Computed values

r2SCAN+D3(BJ) gives a Cd substitutional on Ca (4-fold site) in Ca3SnF2 in Cmcm (1 in 12) an energy of substitution of 2.71 eV. PBEsol predicts that a P substitutional on C (next to 3 Hf and 3 Nb) in HfTaNb2C4 in R3m (1 in 16) has an energy of substitution of 1.15 eV. EV93 predicts that the Sr2Sb(100) surface in I4/mmm (4.9 Å film) has an EA of 1.97 eV. TM predicts that a 2D sheet of Sb2STe2 in R-3m (1 layer) has an E_vac − E_VBM of 4.93 eV.